triclinic Au2SnGeAs2 in P1; B1WC (remark: doubtful: it includes the strain energy of another functional's geometry); ΔH_mix relative to AuSnAs (C2) and AuGeAs (C2): 11.56 meV/atom